First-principles data

Compound; Symmetry; Case; Method; Remark; Result; expt.
CuGaAl4O8; F-43m; Mg substituting for Al, 1 in 8; GGA-PBEsol; -; electronic density of states near the Fermi level (within about 0.4 eV) 0.206 states/eV per atom; -
titanium tantalum silicide TiTaSi4; C2, #5; antimony on the silicon site (site 1 of 4), 1 in 20; r²SCAN; -; electronic density of states near the Fermi level (within about 0.4 eV) 0.422 states/eV per atom; -
Ca-Mg-Fe-Co compound CaMg9FeCo; P-6m2, #187; -; revPBE; -; "electronic density of states near the Fermi level (within about 0.4 eV) 0.750 states/eV per atom; spin polarization near E_F -30.84 %; maximum atom-resolved spin moment 2.581 Bohr magnetons"; -
GeSi2C2Sn; P3m1, #156; neutral hydrogen in an interstitial position, 24-atom cell; LAK; -; electronic density of states near the Fermi level (within about 0.4 eV) 0.066 states/eV per atom; -
Mg-Mn compound MgMn; Pm-3m, #221; zinc on the manganese site, 1 in 16; r²SCAN; -; "electronic density of states near the Fermi level (within about 0.4 eV) 0.395 states/eV per atom; spin polarization near E_F 1.44 %; net spin magnetisation per cell 4.905 Bohr magnetons; maximum atom-resolved spin moment 4.119 Bohr magnetons"; -
copper iron oxide CuFe2O4; I4_1/amd, #141; sodium on the copper site, 1 in 4; GGA-PBEsol; -; "electronic density of states near the Fermi level (within about 0.4 eV) 0.785 states/eV per atom; spin polarization near E_F -89.82 %; net spin magnetisation per cell 12 Bohr magnetons; maximum atom-resolved spin moment 1.345 Bohr magnetons"; -
tantalum niobium carbide TaNbC2; P4/mmm, #123; neutral niobium-on-tantalum antisite defect, 32-atom cell; optB88-vdW; -; electronic density of states near the Fermi level (within about 0.4 eV) 0.340 states/eV per atom; -
Mn-Fe compound Mn5Fe3; I4/mmm, #139; -; GGA-PBEsol; doubtful; electronic density of states near the Fermi level (within about 0.4 eV) 1.510 states/eV per atom; -
CoPdNi; P3m1; Ag substituting for Ni, 25% Ag; GGA-PBE; -; "electronic density of states near the Fermi level (within about 0.4 eV) 1.156 states/eV per atom; spin polarization near E_F -68.03 %; net spin magnetisation per cell 10.23 Bohr magnetons; maximum atom-resolved spin moment 1.887 Bohr magnetons"; -
tantalum niobium nitride TaNb4N5; P-6m2, #187; carbon on the nitrogen site (site 1 of 3), 1 in 20; GGA-PBE; -; electronic density of states near the Fermi level (within about 0.4 eV) 0.166 states/eV per atom; -
Hf2CSi; Pmc2_1, #26; -; GGA-PBE; -; electronic density of states near the Fermi level (within about 0.4 eV) 0.261 states/eV per atom; -
TaNbCN; R3m; neutral Ta vacancy, 28-atom cell; rev-vdW-DF2; -; electronic density of states near the Fermi level (within about 0.4 eV) 0.320 states/eV per atom; -
Ge2SbGaTe5; P3m1, #156; neutral antimony-on-tellurium antisite defect (next to 3 Ga), 36-atom cell; LDA; -; electronic density of states near the Fermi level (within about 0.4 eV) 0.340 states/eV per atom; -
AlB2-type VB2; P6/mmm; neutral N interstitial, 24-atom cell; GGA-PBE; -; electronic density of states near the Fermi level (within about 0.4 eV) 0.400 states/eV per atom; -
Ti-W-Rh compound TiWRh2; P4/mmm, #123; molybdenum on the tungsten site, 12.5% Mo; GGA-PBE; -; electronic density of states near the Fermi level (within about 0.4 eV) 0.881 states/eV per atom; -
SrSbP; P4/nmm, #129; -; GGA-PBEsol; doubtful; electronic density of states near the Fermi level (within about 0.4 eV) 0.230 states/eV per atom; -
Ca-Cu-Al-Sn compound Ca6Cu3Al19Sn2; P2, #3; far pair; AM05; -; electronic density of states near the Fermi level (within about 0.4 eV) 0.290 states/eV per atom; -
CdSiCTe; P3m1, #156; -; GGA-PBEsol; -; electronic density of states near the Fermi level (within about 0.4 eV) 0.261 states/eV per atom; -
CoAgAs4; R-3m; -; r²SCAN; -; electronic density of states near the Fermi level (within about 0.4 eV) 0.448 states/eV per atom; -
güggenite (MgCu2O3); -; -; PBE+D3(BJ); -; "electronic density of states near the Fermi level (within about 0.4 eV) 0.367 states/eV per atom; maximum atom-resolved spin moment 0.000 Bohr magnetons"; ordered moment 0.32 μB (for Cu, very low temperature)
MoIrCuAl6; Cm; Au substituting for Cu, 1 in 4; LDA; -; electronic density of states near the Fermi level (within about 0.4 eV) 0.447 states/eV per atom; -
Zr-Cu-Bi compound Zr6CuBi2; P-62m, #189; -; optB86b-vdW; -; electronic density of states near the Fermi level (within about 0.4 eV) 0.823 states/eV per atom; -
Mn3Co3SO5; P31m, #157; -; r²SCAN; not the ground state; "electronic density of states near the Fermi level (within about 0.4 eV) 0.539 states/eV per atom; spin polarization near E_F 15.21 %; maximum atom-resolved spin moment 3.880 Bohr magnetons"; -
Ni-Pt-Pd-Au compound NiPtPdAu; Cm, #8; -; PW91; doubtful: the average over energy may be far from the value at the Fermi level itself, and can even change the other way; "electronic density of states near the Fermi level (within about 0.4 eV) 1.290 states/eV per atom; spin polarization near E_F -44.71 %"; -
Nb2RuWO8; P-1; -; GGA-PBEsol; -; electronic density of states near the Fermi level (within about 0.4 eV) 0.710 states/eV per atom; -
Fe-Co compound FeCo; R-3m, #166; -; GGA-PBE; doubtful; "electronic density of states near the Fermi level (within about 0.4 eV) 0.658 states/eV per atom; spin polarization near E_F -56.56 %"; -
GeSi3C3Sn; P3m1, #156; neutral interstitial tin, 32-atom cell; vdW-DF; doubtful: the average over energy may be far from the value at the Fermi level itself, and can even change the other way; electronic density of states near the Fermi level (within about 0.4 eV) 0.137 states/eV per atom; -
Mo3GeSi5; Fmm2, #42; neutral silicon vacancy (next to 3 Ge, 5 Mo and 2 Si), 27-atom cell; r2SCAN+SOC; -; electronic density of states near the Fermi level (within about 0.4 eV) 0.381 states/eV per atom; -
Mo5Ge3; I4/mcm; In substituting for Ge (next to 2 Ge and 8 Mo), 8.33% In; GGA-PBE; -; electronic density of states near the Fermi level (within about 0.4 eV) 0.653 states/eV per atom; -
SnGe6Si3; R3m; -; r²SCAN; -; electronic density of states near the Fermi level (within about 0.4 eV) 0.047 states/eV per atom; -
titanium zirconium nitride TiZrN2; P4/mmm, #123; -; r2SCAN+rVV10; -; electronic density of states near the Fermi level (within about 0.4 eV) 0.417 states/eV per atom; -
hafnium cobalt platinum silicide Hf2CoPt3Si4; Cm, #8; -; GGA-PBEsol; -; electronic density of states near the Fermi level (within about 0.4 eV) 0.517 states/eV per atom; -